DFT results

With PBEsol, we obtain for LaLuAg2Cu2Zn6 (Imm2, orthorhombic) a lowest optical phonon at the zone centre (negative if imaginary) of 54.60 cm⁻¹.

With PBEsol, we obtain for TiPt2In (Fm-3m, cubic) (using the TiNi2In cell parameters) (remark: without LO-TO splitting) a highest zone-center phonon frequency of 263 cm⁻¹.

Calculations on Na2AcLuS4 (P2/m) (on the lattice of Na2AcLuSe4) with r2SCAN (remark: without LO-TO splitting) yield a highest zone-center phonon frequency of 256 cm⁻¹.

With MACE-MPA-0 (machine-learned potential), we obtain for ScIn2AlO6 (C2/m) a bulk modulus of 162 GPa.